GGA-PBEsol gives CsRb3Pd2H8 (P-4) a bulk modulus of 14 GPa.
HISS+SOC predicts that the CdZn4S3Te2(010) surface (Imm2, No. 44) (6.1 Å thick layer) has an electron affinity of 3.44 eV.
BEEF-vdW predicts that a (101)-oriented slab of Ti3RuZn2 (thickness ≈ 9 Å, indexed as {310} in the underlying cubic cell, Hf substituted for the outermost Ti) has a density of states within about 0.2 eV of the Fermi level of 0.807 states/eV per atom, a spin polarisation near the Fermi level of -2.41 % and a largest spin moment on one atom of 0.584 μB.
LDA gives a neutral Mo-site vacancy in ZnMoN2 (P63mc, No. 186) (pure-element reservoirs, 32-atom supercell) (remark: doubtful: it includes the strain energy of another functional's geometry) a formation energy of 7.78 eV.